[vdW-DF3-opt1] Mg2ScZrAu2Cu2 (space group P-4m2) (remark: doubtful: it includes the strain energy of another functional's geometry): formation energy per atom = -0.47 eV atom⁻¹